Simulation summary

Task: estimate the HISS result for K2PtAs2 (Cmcm).
Answer: computed lowest direct band-gap energy E_dir 1.345 eV

Q: What does r²SCAN give for the (110) surface of Li2SiO3 (Cmc21) (14.0 Å film)?
A: The electron affinity χ is 1.1 eV.